Compound, Space group, System, Theory, Remark, Result
monoclinic HfO2, P21/c, "S on O's site, charge -1, at a 3-fold site of O, C1 symmetry, atom: the defect's S, with 3 Hf and 5 O as neighbours", r2SCAN, -, "on-site force constant along the stiffest axis (all other atoms fixed) 31.3 eV/Å²; on-site force constant along the intermediate principal axis (all other atoms fixed) 12.5 eV/Å²; on-site IFC (softest axis, other atoms fixed) 5.65 eV/Å²"
cubic gallium monoarsenide, -, "carbon dopant on an arsenic site paired with a tin dopant on a gallium site (CAs–SnGa), charge 0, C3v symmetry, atom: the defect's C, with 3 Ga and 1 Sn as neighbours", r2SCAN, -, "on-site force constant along the stiffest axis (all other atoms fixed) 12.8 eV/Å²; on-site force constant along the intermediate principal axis (all other atoms fixed) 12.8 eV/Å²; on-site IFC (softest axis, other atoms fixed) 12.4 eV/Å²"
zincite (zinc monoxide), -, "copper dopant on a zinc site paired with a nitrogen dopant on an oxygen site (CuZn–NO), charge -1, C3v symmetry, atom: the defect's N, with 1 Cu and 3 Zn as neighbours", r2SCAN, -, "on-site force constant along the stiffest axis (all other atoms fixed) 17.1 eV/Å²; on-site force constant along the intermediate principal axis (all other atoms fixed) 17.0 eV/Å²; on-site IFC (softest axis, other atoms fixed) 16.8 eV/Å²"
wurtzite gallium mononitride, -, "fluorine dopant on a nitrogen site paired with a lithium dopant on a gallium site (FN–LiGa), charge 0, Cs symmetry, atom: the defect's F, with 3 Ga and 1 Li as neighbours", r2SCAN, -, "on-site force constant along the stiffest axis (all other atoms fixed) 5.26 eV/Å²; on-site force constant along the intermediate principal axis (all other atoms fixed) 4.74 eV/Å²; on-site IFC (softest axis, other atoms fixed) 3.69 eV/Å²"
cubic diindium trioxide, -, "magnesium dopant on an indium site paired with a nitrogen dopant on an oxygen site (MgIn–NO), charge +2, C1 symmetry, atom: the defect's N, with 1 O, 1 Mg and 2 In as neighbours", r2SCAN, -, "on-site force constant along the stiffest axis (all other atoms fixed) 55.3 eV/Å²; on-site force constant along the intermediate principal axis (all other atoms fixed) 4.48 eV/Å²; on-site IFC (softest axis, other atoms fixed) 2.84 eV/Å²"
C, Fd-3m, "Ge on C's site next to O on C's site, charge 0, Cs symmetry, atom: the defect's O, with 2 C and 1 Ge as neighbours", r2SCAN, -, "on-site force constant along the stiffest axis (all other atoms fixed) 47.7 eV/Å²; on-site force constant along the intermediate principal axis (all other atoms fixed) 44.1 eV/Å²; on-site IFC (softest axis, other atoms fixed) 14.5 eV/Å²"
CaF2 (calcium difluoride), Fm-3m, "fluorine vacancy paired with hydrogen in an interstitial position (V_{F}–H_{i}), charge 0, Td symmetry, atom: the defect's H, with 4 Ca and 6 F as neighbours", r2SCAN, the H fills the vacancy, "on-site force constant along the stiffest axis (all other atoms fixed) 3.35 eV/Å²; on-site force constant along the intermediate principal axis (all other atoms fixed) 3.33 eV/Å²; on-site IFC (softest axis, other atoms fixed) 3.31 eV/Å²; H − D isotopic difference in harmonic zero-point vibrational energy (ZPVE) 51 meV"
4H-carborundum, P63mc, "chlorine dopant on a carbon site paired with a phosphorus dopant on a silicon site (ClC–PSi), 4H polytype, charge +2, Cs symmetry, atom: the defect's P, with 3 C and 2 Si as neighbours", r2SCAN, -, "on-site force constant along the stiffest axis (all other atoms fixed) 32.8 eV/Å²; on-site force constant along the intermediate principal axis (all other atoms fixed) 32.5 eV/Å²; on-site IFC (softest axis, other atoms fixed) 15.1 eV/Å²"
α-quartz germanium(IV) oxide, -, "germanium vacancy paired with hydrogen in an interstitial position (V_{Ge}–H_{i}), charge 0, C1 symmetry, atom: the defect's O, with 1 O and 1 Ge as neighbours", r2SCAN, -, "on-site force constant along the stiffest axis (all other atoms fixed) 27.7 eV/Å²; on-site force constant along the intermediate principal axis (all other atoms fixed) 17.3 eV/Å²; on-site IFC (softest axis, other atoms fixed) 1.83 eV/Å²"
h-boron nitride, -, "oxygen dopant on a nitrogen site paired with hydrogen in an interstitial position (O_{N}–H_{i}), at the measured lattice, charge 0, Cs symmetry, atom: the defect's H, with 1 B as neighbours", r2SCAN, -, "on-site force constant along the stiffest axis (all other atoms fixed) 24.4 eV/Å²; on-site force constant along the intermediate principal axis (all other atoms fixed) 4.69 eV/Å²; on-site IFC (softest axis, other atoms fixed) 4.00 eV/Å²; H − D isotopic difference in harmonic zero-point vibrational energy (ZPVE) 83 meV"
corundum (aluminum(III) oxide), -, "nitrogen dopant on an oxygen site paired with an yttrium dopant on an aluminum site (NO–YAl), charge +1, C1 symmetry, atom: the defect's N, with 1 O, 3 Al and 1 Y as neighbours", r2SCAN, -, "on-site force constant along the stiffest axis (all other atoms fixed) 28.2 eV/Å²; on-site force constant along the intermediate principal axis (all other atoms fixed) 26.8 eV/Å²; on-site IFC (softest axis, other atoms fixed) 21.3 eV/Å²"
molybdenite (moly disulfide), P63/mmc, "selenium dopant on a sulfur site paired with hydrogen in an interstitial position (Se_{S}–H_{i}), 2H polytype, at the measured lattice, charge +1, C3v symmetry, atom: the defect's H, with 1 S as neighbours", r2SCAN, -, "on-site force constant along the stiffest axis (all other atoms fixed) 21.7 eV/Å²; on-site force constant along the intermediate principal axis (all other atoms fixed) 0.90 eV/Å²; on-site IFC (softest axis, other atoms fixed) 0.86 eV/Å²; H − D isotopic difference in harmonic zero-point vibrational energy (ZPVE) 60 meV"
zinc-blende GaP, F-43m, "Mg on Ga's site next to Si on Ga's site, charge 0, Cs symmetry, atom: the defect's Si, with 4 P as neighbours", r2SCAN, -, "on-site force constant along the stiffest axis (all other atoms fixed) 15.4 eV/Å²; on-site force constant along the intermediate principal axis (all other atoms fixed) 14.1 eV/Å²; on-site IFC (softest axis, other atoms fixed) 13.5 eV/Å²"
diamond cubic elemental silicon, Fd-3m, "substitutional sulfur impurity paired with chlorine in an interstitial position (S_{Si}–Cl_{i}), charge 0, Cs symmetry, atom: the defect's Cl, with 1 Si as neighbours", r2SCAN, -, "on-site force constant along the stiffest axis (all other atoms fixed) 15.7 eV/Å²; on-site force constant along the intermediate principal axis (all other atoms fixed) 2.54 eV/Å²; on-site IFC (softest axis, other atoms fixed) 0.86 eV/Å²"
monoclinic zirconium(IV) oxide, -, "interstitial oxygen paired with interstitial oxygen (O_{i}–O_{i}), charge +1, at a 3-fold site of O, C1 symmetry, atom: the defect's O with the shorter distance to its nearest O, with 1 O and 3 Zr as neighbours", r2SCAN, -, "on-site force constant along the stiffest axis (all other atoms fixed) 26.7 eV/Å²; on-site force constant along the intermediate principal axis (all other atoms fixed) 11.9 eV/Å²; on-site IFC (softest axis, other atoms fixed) 5.01 eV/Å²"
zinc-blende ZnSe, F-43m, "Li on Zn's site next to Li on Zn's site, charge 0, Cs symmetry, atom: the defect's Li with the shorter distance to its nearest Se, with 4 Se as neighbours", r2SCAN, -, "on-site force constant along the stiffest axis (all other atoms fixed) 6.18 eV/Å²; on-site force constant along the intermediate principal axis (all other atoms fixed) 4.43 eV/Å²; on-site IFC (softest axis, other atoms fixed) 0.83 eV/Å²"
beta-Ga2O3, C2/m, "Be on Ga's site next to Cl on O's site, charge +2, at a 4-fold site of Ga and a 3-fold site of O, C1 symmetry, atom: the defect's Be, with 3 O and 1 Cl as neighbours", r2SCAN, the ground state's spin is unsure, "on-site force constant along the stiffest axis (all other atoms fixed) 20.1 eV/Å²; on-site force constant along the intermediate principal axis (all other atoms fixed) 17.3 eV/Å²; on-site IFC (softest axis, other atoms fixed) 6.74 eV/Å²"
wurtzite AlN, P63mc, "vacancy of N next to interstitial H, charge -1, C1 but nearly Cs symmetry, atom: the defect's H, with 3 Al as neighbours", r2SCAN, -, "on-site force constant along the stiffest axis (all other atoms fixed) 16.9 eV/Å²; on-site force constant along the intermediate principal axis (all other atoms fixed) 5.87 eV/Å²; on-site IFC (softest axis, other atoms fixed) 4.57 eV/Å²; H − D isotopic difference in harmonic zero-point vibrational energy (ZPVE) 81 meV"
HfZrO4 (hafnium zirconate), Pc, "interstitial oxygen paired with interstitial oxygen (O_{i}–O_{i}), polar orthorhombic phase, Hf and Zr in alternate (001) planes, charge 0, at a 3-fold site of O, C1 symmetry, atom: one of the defect's two O, with 1 O, 2 Zr and 1 Hf as neighbours", r2SCAN, the structure may be metastable in r2SCAN, "on-site force constant along the stiffest axis (all other atoms fixed) 28.7 eV/Å²; on-site force constant along the intermediate principal axis (all other atoms fixed) 17.8 eV/Å²; on-site IFC (softest axis, other atoms fixed) 4.32 eV/Å²"
bixbyite yttrium sesquioxide, -, "hydrogen in an interstitial position paired with hydrogen in an interstitial position (H_{i}–H_{i}), charge 0, C1 symmetry, atom: the defect's H nearest to Y, with 4 Y and 6 O as neighbours", r2SCAN, the structure may be metastable in r2SCAN, "on-site force constant along the stiffest axis (all other atoms fixed) 5.55 eV/Å²; on-site force constant along the intermediate principal axis (all other atoms fixed) 4.72 eV/Å²; on-site IFC (softest axis, other atoms fixed) 3.26 eV/Å²; H − D isotopic difference in harmonic zero-point vibrational energy (ZPVE) 59 meV"
diamond-cubic germanium, Fd-3m, "substitutional carbon impurity paired with a substitutional sulfur impurity (CGe–SGe), at the measured lattice, charge +1, C3v symmetry, atom: the defect's C, with 3 Ge as neighbours", r2SCAN, -, "on-site force constant along the stiffest axis (all other atoms fixed) 15.8 eV/Å²; on-site force constant along the intermediate principal axis (all other atoms fixed) 15.8 eV/Å²; on-site IFC (softest axis, other atoms fixed) 4.27 eV/Å²"
rhombohedral lanthanum aluminium oxide, -, "nitrogen dopant on an oxygen site paired with an aluminum vacancy (NO–VAl), charge +1, C1 symmetry, atom: the defect's N, with 2 O and 3 La as neighbours", r2SCAN, -, "on-site force constant along the stiffest axis (all other atoms fixed) 38.9 eV/Å²; on-site force constant along the intermediate principal axis (all other atoms fixed) 24.6 eV/Å²; on-site IFC (softest axis, other atoms fixed) 6.76 eV/Å²"